crystal	space group	method	calculated bandgap [eV]
ZnHfNbC	P2/m, no. 10	optB88-vdW	0.00